Calculations on ZrO₂:Ga (6.25 cat%) in the monoclinic P21/c phase with compensating V_O on 1.56% of sites (coherent with the (111) plane of the polar phase at +3% biaxial strain, in its own most stable orientation, one SQS supercell (Zr₃₀Ga₂O₆₃)) with HSE06 on r2SCAN+rVV10 geometries (remark: not checked against measurements; the polar phase is strongly distorted) yield a highest occupied electronic level measured from that of the polar Pca2_1 film, with energies lined up at the anions of -0.13 eV and a conduction band minimum relative to that of the polar Pca21 film (aligned at the anions) of 0.03 eV.
Calculations on antipolar orthorhombic (Pbca) HfO₂ doped with 6.25 cat.% Ca, charge-compensated by oxygen vacancies on 3.12% of the O sites (coherent with the (001) plane of the polar phase at +2% biaxial strain, in its own most stable orientation, one SQS supercell (Hf₃₀Ca₂O₆₂)) with HSE06 on r2SCAN+rVV10 geometries (remark: not checked against measurements) yield a highest occupied electronic level measured from that of the polar Pca2_1 film, with energies lined up at the anions of -0.07 eV and a conduction band minimum relative to that of the polar Pca21 film (aligned at the anions) of 0.14 eV.